Calculated properties

We ran r²SCAN on an iodine interstitial defect in OsAl (space group Pm-3m, no. 221) (energetically most favorable site, I dislodges Al and takes its place, 8 Os and 7 Al around I, host Al moved off regular sites) and found that its partial charge on iodine from Bader analysis is 0.25 e and its iodine atomic volume V from Bader partitioning is 15.4 Å3.